DFT results

Q: What does a collision-limit estimate on ωB97M(2)//PBE0-D3(BJ) with Lindemann falloff give for the gas-phase reaction CH3C(CH3)NCHCH2 → CH3C(CH2)NCHCH2 + H (remark: not checked against measurements)?
A: The upper-limit log10 k (k in s⁻¹) at 300 °C with 100 Pa of N2 as bath gas is -16.7.